Calculated properties

With PBEsol on HSE06 geometries, we obtain for the (As_N + As_N) complex in wurtzite GaN (charge +1, spin 1/2, about Cs symmetry, nucleus: Ga with 2 N at 1.87 Å and 2 As at 2.29 Å, 2.29 Å from the atom with the most spin) a ⁶⁹Ga quadrupole coupling constant of -37.7 MHz and an atomic spin population (Voronoi partitioning) of 0.056 electrons.